kyawthuite (BiSbO<sub>4</sub>) / DFT (r2SCAN) / Sb quadrupolar coupling constant C<sub>Q</sub> (absolute value): 50.9 MHz / highest Sb NQR frequency: 15.0 MHz
VTiSb (space group #139) / DFT (r2SCAN) / unscreened Drude plasma frequency ħω_p: 2.74 eV / minimum principal-axis bare plasma energy ħω_p,min: 2.22 eV / lowest plasmon frequency: 18.36 eV / fraction of incident sunlight absorbed by an opaque specimen: 47 % / fraction of daylight transmitted by a 10-nm-thick film: 28 % / hyperbolic bandwidth: 0.00 eV
AlInMg<sub>3</sub> (space group #62) / DFT (r2SCAN) / Al quadrupolar coupling constant C<sub>Q</sub> (absolute value): 2.05 MHz / highest Al NQR frequency: 0.580 MHz
MoTiGe (space group #62) / DFT (r2SCAN) / shortest Mo–Ge bond length: 2.53 Å / shortest Ti–Ge bond length: 2.64 Å
B<sub>6</sub>O (space group #166) / DFT (r2SCAN) / shortest B–O bond length: 1.49 Å / B–B nearest-neighbor distance: 1.69 Å
Ir<sub>4</sub>Sr<sub>2</sub>Ge<sub>3</sub>As (space group #115) / DFT (r2SCAN) / V<sub>zz</sub> at the Sr nucleus: 1.28 ×10²¹ V/m² / η<sub>Q</sub>(Sr): 0.90 / Sr quadrupolar coupling constant C<sub>Q</sub> (absolute value): 9.42 MHz / highest Sr NQR frequency: 1.46 MHz / V<sub>zz</sub> at the As nucleus: -7.64 ×10²¹ V/m² / η<sub>Q</sub>(As): 0.00
AuCu<sub>4</sub>Ni (space group #12) / DFT (r2SCAN) / Fermi-level density of states: 0.39 per eV per atom
Au<sub>2</sub>MgSr<sub>2</sub> (space group #127) / DFT (r2SCAN) / unscreened Drude plasma frequency ħω_p: 4.22 eV / minimum principal-axis bare plasma energy ħω_p,min: 3.64 eV / lowest plasmon frequency: 7.66 eV / −Re(ε)/Im(ε) at a wavelength of 633 nm: 0.87 / fraction of incident sunlight absorbed by an opaque specimen: 33 % / fraction of daylight transmitted by a 10-nm-thick film: 39 %
PtAu2Sn6 (space group P-31m) / DFT (r2SCAN) / second-order elastic constant C<sub>11</sub>: 111 GPa / second-order elastic constant C<sub>12</sub>: 69.2 GPa / second-order elastic constant C<sub>13</sub>: 70.6 GPa / second-order elastic constant C<sub>33</sub>: 81.6 GPa / second-order elastic constant C<sub>44</sub>: 44.5 GPa / second-order elastic constant C<sub>15</sub>: -12.5 GPa
Ce<sub>2</sub>KTe<sub>6</sub> (space group #38) / r2SCAN+rVV10 / DOS at E<sub>F</sub> with SOC: 0.53 per eV per atom
antifluorite Li<sub>2</sub>Se (space group #225) / hybrid DFT (HSE06) / theoretical smallest direct gap: 4.39 eV / theoretical E<sub>gap</sub> with SO coupling: 3.68 eV / theoretical lowest direct energy gap with spin–orbit effects: 4.25 eV
Mg8Ir2In (space group Cm) / DFT (r2SCAN) / hyperbolic bandwidth: 0.00 eV / mean interband ε″ (800–2500 nm): 48
AlSrSb<sub>2</sub> (space group #15) / r2SCAN+rVV10 / mean net atomic charge of Sr from Bader analysis: 1.43 e / mean net atomic charge of Al from Bader analysis: 1.70 e / mean net atomic charge of Sb from Bader analysis: -1.56 e
La<sub>8</sub>As<sub>3</sub>TeSe<sub>4</sub> (space group #166) / r2SCAN+rVV10 / V<sub>zz</sub> at the As nucleus: -0.90 ×10²¹ V/m² / η<sub>Q</sub>(As): 0.34 / As quadrupolar coupling constant C<sub>Q</sub> (absolute value): 6.80 MHz / highest As NQR frequency: 3.46 MHz / V<sub>zz</sub> at the Te nucleus: 1.69 ×10²¹ V/m² / η<sub>Q</sub>(Te): 0.00
Pt<sub>2</sub>MnSc (space group #139) / DFT (r2SCAN) / average Bader volume per Sc atom: 9.5 Å^3 / average Bader volume per Mn atom: 11.4 Å^3 / average Bader volume per Pt atom: 21.8 Å^3
InLaCa (space group #194) / DFT (r2SCAN) / second-order elastic constant C<sub>11</sub>: 79.1 GPa / second-order elastic constant C<sub>12</sub>: 36.1 GPa / second-order elastic constant C<sub>13</sub>: 11.2 GPa / second-order elastic constant C<sub>33</sub>: 86.3 GPa / second-order elastic constant C<sub>44</sub>: 26.4 GPa
Zr<sub>3</sub>BP (space group #63) / DFT (r2SCAN) / average Bader volume per Zr atom: 15.6 Å^3 / average Bader volume per B atom: 17.0 Å^3 / average Bader volume per P atom: 23.7 Å^3
MoYO<sub>4</sub> (space group #15) / r2SCAN+U / bulk modulus divided by modulus of rigidity: 2.16 / longitudinal sound velocity v<sub>L</sub>: 6.82 km/s / v<sub>t</sub>: 3.65 km/s / average elastic wave velocity v<sub>m</sub>: 4.08 km/s / T<sub>D</sub>: 527 K / lower limit of lattice thermal conductivity: 1.5 W/(m·K)
ZnHgBaF<sub>6</sub> (space group #149) / DFT (r2SCAN) / ab-plane hole mass: 8.4 m_e / effective hole mass along the crystallographic c axis: 34 m_e
SrNiCo2F8 (space group P2/m) / r2SCAN+U / bulk modulus divided by modulus of rigidity: 2.20 / longitudinal sound velocity v<sub>L</sub>: 4.85 km/s / v<sub>t</sub>: 2.58 km/s / average elastic wave velocity v<sub>m</sub>: 2.89 km/s / T<sub>D</sub>: 365 K / lower limit of lattice thermal conductivity: 1.0 W/(m·K)
Pt<sub>8</sub>Ca<sub>3</sub>Sb (space group #160) / DFT (r2SCAN) / CIE L*: 79 / colour parameter a*: -1 / CIE 1976 b* coordinate: 2 / chroma C*: 2
BiAlY<sub>4</sub> (space group #216) / DFT (r2SCAN) / magnetization M: 0.11 μB per atom
SnIn<sub>2</sub>Pd<sub>2</sub> (space group #59) / DFT (r2SCAN) / CIE L*: 83 / colour parameter a*: 3 / CIE 1976 b* coordinate: 0.00 / chroma C*: 3
Pd<sub>4</sub>Ba<sub>3</sub>As<sub>4</sub> (space group #47) / DFT (r2SCAN) / bulk resistivity times mean free path along the axis where the product is largest: 34.7 ×10⁻¹⁶ Ω m²